Simulation summary

reaction SiOH* → OH* + Si* on Si-terminated tetragonal WSi2(112) | rev-vdW-DF2 (remark: not checked against measurements) | reaction energy (each species adsorbed separately): -0.59 eV
c-Si, Zn(Si) defect, charge -1, spin 1/2, about Cs symmetry, nucleus: Si with 4 Si at 2.36 Å, 5.94 Å from the atom with the most spin, mean of 2 alike | r²SCAN on HSE06 geometries | net spin on the atom (in its Voronoi cell): 0.030 electrons
W at the Ru/TiN coincidence phase boundary, (0001) plane of Ru against the Ti-terminated (111) plane of TiN, 1.01 nm² of interface per solute atom, surface cell ratio 16:13, relative rotation 13.9°, residual TiN strain 0.3% / 0.3% | DFT-r2SCAN (remark: this method missed its lab check; an idealized interface, with no sites tried inside the TiN; the conductor would break within itself first) | Rice-Wang change in the work of separation per solute atom (negative if embrittling) (solute on the TiN fracture surface): 3.19 eV | change in the work of separation per area (solute on the TiN fracture surface): 0.50 J/m²
the gas-phase dissociative electron attachment e⁻ + SiFCl2I → SiCl2I + F⁻ | r²SCAN-D4//ωB97X-D3(BJ) (remark: not checked against measurements) | thermochemical threshold energy at 0 K: 2.98 eV
Mo3Al [Pm-3n], off-center C on the Al site | DFT-r2SCAN (remark: not checked against measurements) | formation energy relative to that of C's most stable site (extreme Mo-rich limit, where a native defect costs no energy): 0.15 eV | formation energy relative to that of C's most stable site (extreme Al-rich limit, where a native defect costs no energy): 2.22 eV | formation energy relative to that of C's most stable site (chemical potentials midway between their two extremes): 1.19 eV
amorphous multicomponent oxide with In, Ga and Zn cations in a mole ratio of 4:2:3, O atom (bonded to 1 In, 1 Ga and 2 Zn; 2.71 Å from the defect) at an O vacancy holding two H (charge 0; as two H on metals; the missing O was bonded to 2 In and 2 Ga; nearest metals Ga at 1.7 Å, Ga at 2.2 Å, In at 2.4 Å, In at 2.4 Å and Zn at 3.6 Å) | LAK on r²SCAN geometries (remark: such values missed their lab check; a learned potential made the glass) | quadrupole coupling C_Q of ¹⁷O: -1.70 MHz
baddeleyite (ZrO2), C(i) defect, ground-state configuration in each charge state | DFT-HSE06 (remark: not checked against measurements) | transition level above valence band (+4/+2): 2.47 eV | pressure coefficient of the transition level's height above the valence band (+4/+2): -30 meV/GPa | pressure coefficient of the transition level's depth below the conduction band (+4/+2): 26 meV/GPa
the reaction hfac* → CF3C(O)CC(CF3)O* + H* on Al-terminated θ-CuAl2(001), hfac: hexafluoroacetylacetonate | harmonic transition-state theory on optB88-vdW//rev-vdW-DF2 (remark: the same calculation in rev-vdW-DF2 missed its lab check on barriers; the surface itself rearranges; the saddle has no imaginary mode on a rigid slab; a much lower path may exist) | log10 of the forward rate constant in s⁻¹ (200 °C): -8.9 | log10 of the forward rate constant in s⁻¹ (300 °C): -5.0 | log10 of the forward rate constant in s⁻¹ (400 °C): -2.3
low-density non-crystalline InGaZnO4 (mass density 5.53 g/cm³), O atom (bonded to 1 In, 1 Ga and 1 Zn; 2.73 Å from the defect) at an O vacancy holding one H (charge +1; as H on metal; the missing O was bonded to 1 In and 2 Ga; nearest metals Ga at 1.8 Å, Ga at 1.8 Å, In at 2.2 Å, Zn at 3.4 Å and In at 3.4 Å) | LAK on r²SCAN geometries (remark: such values missed their lab check; a learned potential made the glass) | quadrupole coupling C_Q of ¹⁷O: 5.25 MHz
Si4O5N2 on Si(001), Si dangling bond (backed by three Si, a model of the Pb1 centre) near the interface, 1.0 Å into the Si from interface 2, total charge -1, reaction: Si-H + H in a bond of the channel → bare Si + H2 | HISS (remark: one path at one site in one model; the bonds that change differ from those named; the same calculation in HSE06 missed its lab check) | forward barrier: 1.68 eV | reverse barrier: 0.64 eV | reaction energy (final less initial state): 1.04 eV
Ru(CH2)/Ru(0001) adsorption system | optB88-vdW//rev-vdW-DF2 (remark: the same calculation in rev-vdW-DF2 missed its lab check) | formation energy (against Ru(s), CH4(g) and H2(g)): 1.90 eV
α-cristobalite SiO2(101) surface with 4.9 single silanol groups per nm², Si atom (in C4H13N2Si; bonded to H and 2 N, and to O of the surface) of the adsorbed product of the step O-H* + SiH(NMe2)3 → O-SiH(NMe2)2* + HNMe2, coverage = 0.61/nm2 | r²SCAN+rVV10 (remark: the product may have lower forms) | bond length Si-H: 1.48 Å | shortest bond length Si-N: 1.69 Å | longest bond length Si-N: 1.76 Å | bond length Si-O (to the surface): 1.62 Å | height above the adsorbate-free surface's top heavy atom: 1.6 Å
AlMe3 adsorbed on bare zinc-blende ZnS(110), coverage 0.82 per nm², intact | r²SCAN+rVV10 | deformation energy of the surface: 0.53 eV | deformation energy of the adsorbate: 0.99 eV | interaction energy of the deformed adsorbate and surface: -2.74 eV | nonlocal dispersion term of the adsorption energy: -0.37 eV
gas-phase reaction TeBr2 + H2O → TeBr(OH) + HBr | transition-state theory on ωB97M-V//PBE0-D3(BJ) (remark: not checked against measurements; the barrier from the reactants' complex may be much higher) | log10 of the rate per molecule in s⁻¹ under 100 Pa of the co-reactant (200 °C): -5.5 | log10 of the rate per molecule in s⁻¹ under 100 Pa of the co-reactant (300 °C): -4.1 | log10 of the rate per molecule in s⁻¹ under 100 Pa of the co-reactant (400 °C): -3.1
amorphous multicomponent oxide with In, Ga and Zn cations in a mole ratio of 1:2:1, H atom (neighbours Zn at 1.82 Å (which has 4 O), In at 1.90 Å (5 O); nearest O at 2.48 and 2.49 Å) at interstitial H (charge -1; as H on metal; nearest metals Zn at 1.8 Å, In at 1.9 Å, Zn at 2.8 Å, Ga at 3.0 Å and Zn at 3.2 Å) | HSE06 on r²SCAN geometries (remark: such values missed their lab check, which had only other elements; a learned potential made the glass; usually not the lowest form at this charge; includes a lasting rearrangement of the glass) | quadrupole coupling C_Q of ²H: 0.032 MHz | field-gradient asymmetry η: 0.84
amorphous In-Ga-Zn oxide (In:Ga:Zn = 2:2:1), O atom (bonded to 2 In and 2 Ga at 1.83 to 2.64 Å), defect-free, quenched sample 6 | DFT-r2SCAN (remark: such values missed their lab check; a learned potential made the glass; the sign means little, as η is near 1) | quadrupole coupling C_Q of ¹⁷O: -3.11 MHz | field-gradient asymmetry η: 0.99
monoclinic P21/c phase of Hf0.5Zr0.5O2 with 6.25 cat.% Si and an uncompensated O-vacancy site fraction of 1.56%, zero stress, one Hf15Zr15Si2O63 special quasirandom structure (SQS) | r²SCAN+rVV10 | mean Bader charge of Si: 2.64 e | mean Bader charge of Hf: 2.71 e | mean Bader charge of Zr: 2.68 e | mean Bader charge of O: -1.37 e
a free-standing (011) film of 8 cation layers cut from polar orthorhombic (Pca21) HfO2, polar axis c, at -3% biaxial strain, with 1 × (OH⁻ added on the positive face and H⁺ added on the negative face) per 35 Å² cell | PBEsol on r²SCAN+rVV10 geometries (remark: not checked against measurements) | energy of the equally strained crystal that it was cut from relative to the bulk monoclinic (P21/c) phase without strain: 136.1 meV per cation
gas-phase dissociation GeH3(NMe2) → GeH3 + NMe2 | B2GP-PLYP-D3(BJ)//ωB97X-D3(BJ) (remark: not checked against measurements) | bond dissociation energy at 0 K: 3.06 eV
ordered Si0.5Ge0.5 [F-43m], Ge primary knock-on atom (PKA), PKA coordinated by 4 Si, 144-atom supercell, 0 K, recoil direction [-0.2 -1 -0.57], 29° from the direction to a bonded neighbor, impact parameter 1.2 Å with the Si atom 2.1 Å ahead, single trajectory, PKA energy 22.6 eV | r²SCAN molecular dynamics | distance of the struck atom from its site (at 665.39 fs): 0.51 Å | distance of the struck atom from its site (at 999.11 fs): 0.09 Å
gas-phase dissociative ionization e⁻ + TiCl3(NHMe) → TiCl2(NHMe)⁺ + Cl + 2 e⁻ | r²SCAN-D4//ωB97X-D3(BJ) (remark: not checked against measurements) | thermochemical threshold energy at 0 K: 11.89 eV
surface reaction CH2C* + O* ⟶ CHC* + OH* on the Mo(111) slab | r²SCAN+rVV10//rev-vdW-DF2 (remark: not checked against measurements) | reaction energy (each species adsorbed separately): -0.18 eV
gas-phase dissociation ZnCl(hmds) → Zn(hmds) + Cl, hmds: bis(trimethylsilyl)amido | r²SCAN-D4//ωB97X-D3(BJ) (remark: not checked against measurements) | bond dissociation energy at 0 K: 4.60 eV
O interstitial in an amorphous In-Ga mixed oxide (In:Ga = 1:5 by moles of metal), charge 0, as a peroxide ion, with O bonded to Ga at 1.91 Å, Ga at 2.04 Å, and O bonded to Ga at 2.08 Å, Ga at 2.21 Å | DFT-r2SCAN (remark: a learned potential made the glass) | O-O bond length: 1.495 Å | highest harmonic wavenumber of the defect's atoms, with the host held: 856 cm-1 | mean Bader charge of that O: -0.72 e
initially bare Ge(100), with buckled dimers (p(2×2)), after adsorbing 1.6 Cl per nm², reaction Cl(g) → Cl(surface), 1.28 nm² cell | r²SCAN+rVV10 (remark: this method missed its lab check on metals) | mean reaction energy (from zero up to this coverage): -3.58 eV
Si-segregated Mo(001)/TiN(001) coincidence interface, 0.79 nm² of interface per solute atom, surface cell ratio 8:9, relative rotation 45°, residual TiN strain -0.7% / -0.7% | DFT-r2SCAN (remark: not checked against measurements; an idealized interface, with no sites tried inside the TiN) | free-surface segregation energy from a substitutional site in bulk Mo (negative if bound) (solute on the Mo fracture surface): -1.94 eV
Nb(110) with 0.8 F per nm² on its terrace, etch step *NbOF + *F → NbOF2(g) (the Nb is an adatom, and takes F from the terrace), 1.23 nm² cell | r²SCAN+rVV10 | Nb-F distance at the transition state (a bond that the reaction forms): 2.69 Å | Nb-F distance at the transition state (a bond that the reaction breaks, shortest of 3): 2.30 Å | Nb-F distance at the transition state (a bond that the reaction breaks, longest of 3): 4.70 Å | lower bound on the transition state's imaginary frequency: 79 cm-1
Mo self-diffusion along the coincidence interface of Mo(110) with Ta-terminated WC-type TaN(0001), lattices matched 15:14 by surface cells, in-plane rotation 0.4°, TaN lattice strained to fit by 1.4% and -0.7% | DFT-r2SCAN (remark: this method missed its lab check; an idealized interface) | activation energy including any defect formation (along [-111]): 4.25 eV | activation energy including any defect formation (along [1-12]): 4.01 eV
a shorted capacitor of wurtzite Al0.67Sc0.33N (0001) between SrO-ended SrMoO3(001) electrodes, 8 cation planes thick, ordered alloy with zigzag chains of the rarer cation, cubic perovskite SrMoO3 strained to fit the film, abrupt single-domain model | spin-polarized r²SCAN+rVV10 on geometries relaxed without spin (remark: the same calculation in HSE06 missed its lab check; an electrode reconstructed; sensitive to spin; carriers spilled into the film in r2SCAN+rVV10, so barriers and fields reflect a pinned band edge, not the interface) | electron barrier (interface that the polarization points away from): 2.01 eV | electron barrier (interface that the polarization points toward): -0.87 eV | hole barrier (interface that the polarization points away from): 0.26 eV | hole barrier (interface that the polarization points toward): 3.13 eV
α-Al2O3 [R-3c], W(i) defect, charge +1, spin 1/2, about Ci symmetry, nucleus: W with 6 O at 2.13 to 2.15 Å and 2 Al at 2.28 Å, part of the defect and with the most spin | PBEsol on HSE06 geometries | net spin on the atom (in its Voronoi cell): 0.677 electrons
wz-ZnO, (0001)-oriented film, +2% biaxial strain | DFT-PBEsol (remark: the same calculation in r2SCAN+rVV10 missed its lab check) | optical permittivity perpendicular to c: 5.32 | optical permittivity along c: 5.27
H-covered GaN(0001), strained by −3.0% in its plane, reaction H* + H* → H2(g) (recombinative desorption) at two neighbouring top atoms (Ga-H and Ga-H), H on three top atoms in four, 0.99 nm² cell | r²SCAN+rVV10 (remark: this method missed its lab check on barriers) | activation barrier: 2.61 eV | reverse barrier (from the adsorbed products): 0.41 eV